Relaxed structures from a DFT study of the aqueous cleavage of the Si-O bond of Si(OSiH3)2Cl-OSiH3 (a cluster model of SiO2) by water (helped by H3PO4); 3 further explicit waters

They can include metastable forms and fragments. Learned potentials proposed many of the starting structures.

The reactants' complex (1 Cl, 20 H, 11 O, 1 P and 4 Si atoms, singlet), relaxed in B3LYP-D4 in a continuum of water:
37
pbc="F F F"
Si 2.127 1.655 1.984
O 1.068 0.406 2.313
Si -0.509 0.045 2.193
Cl -1.267 -0.03 4.121
O -1.308 1.176 1.387
Si -2.309 2.472 1.184
O -0.679 -1.399 1.534
Si -1.169 -2.956 1.306
O 0.408 0.847 -4.346
O 1.133 0.43 -0.773
P 1.346 -0.879 -1.449
O 1.895 -0.752 -2.919
O 2.434 -1.802 -0.813
O 0.035 -1.75 -1.509
O -2.19 -0.423 -1.675
O 2.621 -1.969 1.756
O -0.745 1.866 -2.07
H 2.552 2.218 3.287
H 3.297 1.097 1.281
H 1.453 2.701 1.189
H -2.873 2.862 2.497
H -1.524 3.589 0.615
H -3.396 2.085 0.258
H -1.757 -3.453 2.573
H 0.005 -3.777 0.943
H -2.188 -2.995 0.236
H -0.257 0.367 -4.863
H -0.096 1.304 -3.629
H -1.868 0.503 -1.78
H 2.061 -1.256 2.12
H 2.459 -1.873 0.204
H -0.84 -1.233 -1.552
H -2.672 -0.436 -0.834
H 2.257 -2.793 2.116
H -0.022 1.497 -1.5
H 1.33 -0.154 -3.517
H -0.812 2.81 -1.87

The products' complex (1 Cl, 20 H, 11 O, 1 P and 4 Si atoms, singlet), relaxed in B3LYP-D4 in a continuum of water:
37
pbc="F F F"
Si -3.536 -0.445 1.252
O -2.566 -0.597 -0.073
Si -1.654 -0.185 -1.318
Cl -2.912 0.395 -2.867
O -0.785 -1.428 -1.852
Si 0.186 -2.145 -2.984
O 0.34 -1.589 1.122
Si -0.049 -3.185 0.897
O 2.322 -0.153 0.109
O 0.164 2.496 3.746
P 0.29 1.66 2.536
O -0.493 0.305 2.654
O 1.8 1.324 2.237
O -0.285 2.422 1.272
O 1.67 3.848 -0.34
O 1.654 1.604 -1.828
O -0.721 1.08 -0.916
H -3.068 -1.388 2.289
H -3.489 0.948 1.749
H -4.92 -0.787 0.849
H -0.208 -3.566 -3.092
H 1.594 -2.033 -2.544
H 0.004 -1.46 -4.285
H 0.677 -3.713 -0.281
H 0.344 -3.961 2.1
H -1.51 -3.305 0.706
H 3.218 -0.52 0.053
H 2.187 0.402 -0.7
H 2.483 4.021 0.159
H -0.195 -0.461 2.057
H 2.011 0.781 1.415
H 1.039 3.499 0.322
H 1.1 -1.163 0.64
H 1.889 1.697 -2.763
H 1.784 2.49 -1.394
H 0.149 1.255 -1.393
H -0.513 1.858 0.47

An intermediate (1 Cl, 20 H, 11 O, 1 P and 4 Si atoms, singlet), relaxed in B3LYP-D4 in a continuum of water:
37
pbc="F F F"
Si -2.717 -0.075 1.27
O -1.289 0.227 0.503
Si 0.215 0.811 0.661
Cl -0.205 1.272 2.995
O 0.601 2.372 0.434
Si 0.696 3.853 1.157
O 1.392 -0.247 1.121
Si 2.777 -0.151 2.035
O 0.143 -2.789 1.494
O -1.173 -4.012 -2.521
P -1.149 -2.613 -1.776
O -1.617 -2.996 -0.342
O -2.293 -1.789 -2.447
O 0.184 -1.943 -1.822
O 0.512 0.491 -1.121
O -1.941 0.754 -2.623
O 2.796 1.366 -1.99
H -3.645 -0.586 0.236
H -2.546 -1.095 2.329
H -3.278 1.168 1.844
H 1.696 3.855 2.247
H -0.626 4.281 1.666
H 1.135 4.789 0.095
H 2.555 -0.793 3.35
H 3.174 1.263 2.204
H 3.829 -0.887 1.297
H 0.596 -1.93 1.365
H -0.279 -2.723 2.365
H -0.961 -3.974 -3.47
H -0.91 -2.919 0.403
H -2.168 -0.772 -2.491
H 0.413 -0.484 -1.407
H 1.397 0.838 -1.474
H -1.109 0.914 -2.134
H -2.62 1.244 -2.132
H 2.891 2.32 -1.833
H 3.523 0.96 -1.489

An intermediate (1 Cl, 20 H, 11 O, 1 P and 4 Si atoms, singlet), relaxed in B3LYP-D4 in a continuum of water:
37
pbc="F F F"
Si 1.823 -1.328 3.818
O 1.255 -1.14 2.279
Si 0.953 -0.043 1.105
Cl 1.743 1.702 2.451
O 2.074 0.267 -0.038
Si 3.234 1.336 -0.511
O 0.299 -1.446 0.083
Si -0.017 -3.026 0.605
O -0.529 0.677 0.997
O -1.629 1.529 -2.822
P -1.747 0.109 -2.196
O -0.444 -0.638 -2.14
O -2.827 -0.561 -3.096
O -2.38 0.223 -0.76
O -3.09 -3.109 -2.734
O -0.342 3.318 -1.538
O -0.947 3.327 1.168
H 1 -0.567 4.784
H 1.713 -2.776 4.112
H 3.241 -0.913 3.912
H 2.661 2.695 -0.67
H 4.361 1.369 0.448
H 3.724 0.861 -1.826
H -0.691 -3.653 -0.554
H -0.919 -2.997 1.772
H 1.248 -3.72 0.907
H -0.619 1.64 1.214
H -2.841 -3.618 -3.523
H -1.09 2.226 -2.285
H 0 -1.158 -0.887
H -0.356 3.837 1.744
H -0.544 3.342 -0.572
H -2.464 -3.395 -2.048
H 0.62 3.213 -1.598
H -1.696 0.372 -0.027
H -1.846 3.616 1.396
H -2.929 -1.569 -2.97

An intermediate (1 Cl, 20 H, 11 O, 1 P and 4 Si atoms, singlet), relaxed in B3LYP-D4 in a continuum of water:
37
pbc="F F F"
Si 2.7 1.212 1.414
O 1.189 0.781 1.928
Si -0.078 -0.05 1.328
Cl -1.136 0.212 3.552
O -1.359 0.775 0.713
Si -2.969 1.025 1.049
O -0.17 -1.667 1.563
Si -1.063 -2.813 2.36
O 1.617 2.104 -2.609
O 0.697 -0.213 -0.264
P 0.559 -1.049 -1.537
O 1.42 -0.39 -2.638
O 1.05 -2.501 -1.333
O -0.912 -1.195 -1.993
O -1.987 0.826 -3.05
O 2.436 -2.885 0.761
O -0.732 2.564 -1.38
H 3.359 1.878 2.56
H 3.483 0.016 1.021
H 2.622 2.155 0.274
H -3.156 2.144 1.997
H -3.569 1.401 -0.254
H -3.613 -0.21 1.54
H -0.603 -2.979 3.755
H -0.813 -4.076 1.623
H -2.507 -2.501 2.312
H 0.796 2.382 -2.124
H 2.356 2.371 -2.039
H -1.63 1.577 -2.513
H 1.814 -2.483 1.394
H 1.667 -2.67 -0.521
H -1.371 -0.364 -2.431
H -2.946 0.83 -2.899
H 3.222 -2.314 0.787
H -0.848 2.002 -0.584
H 1.521 0.659 -2.626
H -1.046 3.448 -1.136
